At the r²SCAN level, the (10-10) surface of W2Co3Ni3 in R32 (7.7 Å film) (remark: doubtful) shows a density of states within about 0.2 eV of the Fermi level of 0.776 states/eV per atom, a spin polarisation near the Fermi level of -19.76 % and a largest spin moment on one atom of 1.757 μB.

At the HISS level, TaW3 in Immm shows a density of states within about 0.2 eV of the Fermi level of 0.285 states/eV per atom and a mean Fermi velocity of 8.262 10⁵ m/s.

According to r²SCAN+SOC, Rh4Pt in #87 has a density of states within about 0.2 eV of the Fermi level of 1.353 states/eV per atom.

At the GGA-PBEsol level, the (100) surface of Zr2CSi in Pmn21 (9.6 Å film) shows a density of states within about 0.2 eV of the Fermi level of 0.367 states/eV per atom.

According to HSE06, a (010) surface slab of Sc3As2S (about 8 Å thick, with Al for the outermost Sc) has a density of states within about 0.2 eV of the Fermi level of 0.142 states/eV per atom.

According to GGA-PBEsol, the (001) face of Nb4O5 in #137 (9.6 Å film) has a density of states within about 0.2 eV of the Fermi level of 0.361 states/eV per atom.

According to GGA-PBEsol, the (110) face of Y2ZrAs3 in #139 (11.3 Å film) has a density of states within about 0.2 eV of the Fermi level of 0.277 states/eV per atom.

At the r²SCAN level, ScZrS in #129 shows a density of states within about 0.2 eV of the Fermi level of 0.647 states/eV per atom.